Calculated properties

scalar-relativistic LDA gives an isolated pair of neutral Si and In atoms (lowest electronic state found, classical scattering by the repulsive part of the potential, by centre-of-mass energy) (remark: not checked against measurements) a momentum-transport cross section for collisions at 100 eV of 3.78 Å², a momentum-transport cross section for collisions at 300 eV of 2.32 Å², a momentum-transport cross section for collisions at 1000 eV of 1.20 Å² and a momentum-transport cross section for collisions at 3000 eV of 0.573 Å². scalar-relativistic ωB97M-V predicts that an isolated pair of neutral I and Hf atoms (lowest electronic state found, classical scattering by the repulsive part of the potential, by centre-of-mass energy) (remark: not checked against measurements) has a momentum-transport cross section for collisions at 100 eV of 5.89 Å², a momentum-transport cross section for collisions at 300 eV of 3.72 Å², a momentum-transport cross section for collisions at 1000 eV of 2.09 Å² and a momentum-transport cross section for collisions at 3000 eV of 1.17 Å². scalar-relativistic PBE0 gives a neutral Sr atom interacting with a neutral Te atom in vacuum (vs. E_cm, classical scattering on the repulsive part of V(r), lowest state found) (remark: not checked against measurements) a momentum-transport cross section for collisions at 100 eV of 5.72 Å², a momentum-transport cross section for collisions at 300 eV of 3.46 Å², a momentum-transport cross section for collisions at 1000 eV of 1.87 Å² and a momentum-transport cross section for collisions at 3000 eV of 0.988 Å². scalar-relativistic CCSD(T) predicts that a neutral S atom interacting with a neutral As atom in vacuum (vs. E_cm, classical scattering on the repulsive part of V(r), lowest state found) (remark: not checked against measurements) has a momentum-transport cross section for collisions at 100 eV of 3.55 Å², a momentum-transport cross section for collisions at 300 eV of 2.04 Å² and a momentum-transport cross section for collisions at 1000 eV of 1.03 Å².